Calculations on the removal of one surface atom as SiH(g) on 4H-SiC(11-20) with 1.9 H per nm² adsorbed onto the initially bare surface (surface unit cell of 1.07 nm²) with r2SCAN+rVV10 (remark: not checked against measurements; an upper bound) yield a lowest removal energy found among the sites, with any ligands supplied by the surface of 9.52 eV. Calculations on the removal of one surface atom as SiBr(g) on Si(100)-(2×1), with one Br on each dimer atom (1.18 nm² cell) with r2SCAN+rVV10 (remark: not checked against measurements; an upper bound) yield a lowest removal energy found among the sites, with any ligands supplied by the surface of 6.19 eV. Calculations on the removal of one surface atom as Ir(g) on Ir(100) + 3.4 I/nm² (adsorbed on the bare surface) (surface unit cell of 1.18 nm²) with r2SCAN+rVV10 (remark: not checked against measurements; an upper bound) yield a lowest removal energy found among the sites, with any ligands supplied by the surface of 8.01 eV. Calculations on the removal of one surface atom as RhBr3(g) on Rh(111) + 8.0 Br/nm² (adsorbed on the bare surface) (surface unit cell of 0.75 nm²) with RPBE//r2SCAN+rVV10 (remark: not checked against measurements; an upper bound; r2SCAN+rVV10's magnetism here may be an artefact) yield a lowest removal energy found among the sites, with any ligands supplied by the surface of 2.20 eV.